Computed values

formula; space group; theory; ⟨ε2^inter⟩ (800–2500 nm)
Cu3Au7; C2/m; r2SCAN; 14